DFT results

When YRu4Ge6 (space group #121) is calculated with DFT (r2SCAN), the modulus of rigidity is 76.7 GPa, the modulus of elasticity in tension is 198 GPa, the negative ratio of transverse to axial strain is 0.29, the volumetric mass density is 8.08 g/cm³, the bulk modulus −V(∂P/∂V) is 159 GPa and the universal elastic anisotropy (AU) is 0.05.

We ran DFT (r2SCAN) on CaPdAgSn (space group F-43m) and found that its spectral reflectance R(λ) at 450 nm is 49 %, its spectral reflectance R(λ) at 550 nm is 70 %, its spectral reflectance R(λ) at 633 nm is 60 % and its spectral reflectance R(λ) at 650 nm is 57 %.

We ran DFT (r2SCAN) on BaMgGa (space group #62) and found that its Vzz(Ba) is 9.10 ×10²¹ V/m², its η of the EFG at Ba is 0.56, its magnitude of e²qQ/h at the Ba site is 51.9 MHz, its maximum barium nuclear quadrupole resonance (NQR) frequency is 27.3 MHz, its Vzz(Mg) is -0.36 ×10²¹ V/m² and its η of the EFG at Mg is 0.75.

When Hf3Pd5 (space group #123) is calculated with DFT (r2SCAN), the nearest-neighbour bond length d(Hf–Pd) is 2.73 Å and the shortest Pd–Pd distance is 2.82 Å.

We ran r²SCAN+rVV10 shifted to the HSE06 gap on Rb3Pm2SmS6 (space group C2/m) and found that its refractive index n (λ → ∞) is 2.16, its clamped-ion dielectric permittivity ε(∞) is 4.67, its real part of the complex refractive index at 589 nm is 2.27, its long-wavelength birefringence is 0.102, its birefringence value (Δn) at λ = 589 nm is 0.129 and its Abbe no. is 14.

When KYGeSe3 (space group #11) is calculated with r²SCAN+rVV10, the m*_DOS (electrons) is 1.1 m_0, the CB effective density of states at room temperature is 3.1e+19 per cm³, the energy offset of the second conduction band from the first is 0.76 eV, the hole effective mass mh* is 0.87 m_0, the m*_DOS,h is 2.6 m_0 and the Nv at room temperature is 1e+20 per cm³.

When Ag6ZnSn (space group Amm2) is calculated with DFT (r2SCAN) (remark: metallic, and in good metals electrons carry most of the heat), the electronic thermal conductivity LσT at room temperature (Wiedemann–Franz) is 84 W/(m K), the B/G ratio is 4.46, the longitudinal speed of sound is 3.54 km/s, the speed of sound (transverse waves) is 1.47 km/s, the average sound velocity is 1.66 km/s, the ΘD is 190 K and the glass limit of κ_lat is 0.53 W/(m K).

We ran DFT (r2SCAN) on RhPt3Al (space group Cmcm) and found that its nearest-neighbour bond length d(Pt–Al) is 2.62 Å and its nearest-neighbour bond length d(Rh–Pt) is 2.69 Å.

We ran DFT (r2SCAN) on Nb4AlC2S (space group #187) and found that its real relative permittivity (n² − k²) at 633 nm is -4.0 and its imaginary permittivity ε″ at 633 nm is 16.

When Ca3Rh (space group #62) is calculated with DFT (r2SCAN), the interband imaginary permittivity ε″ at 0.5 eV is 58, the interband imaginary permittivity ε″ at 0.75 eV is 43, the interband imaginary permittivity ε″ at 1 eV is 32, the interband imaginary permittivity ε″ at 1.25 eV is 21, the interband imaginary permittivity ε″ at 1.5 eV is 14 and the interband imaginary permittivity ε″ at 2 eV is 11.

We ran r²SCAN+U+rVV10 on Ge2MoF8 (space group P-1) and found that its magnitude of e²qQ/h at the Mo site is 5.56 MHz and its maximum molybdenum nuclear quadrupole resonance (NQR) frequency is 1.60 MHz.

When Y3RhIr2ZnIn2 (space group #38) is calculated with DFT (r2SCAN), the bulk modulus B0 is 115 GPa.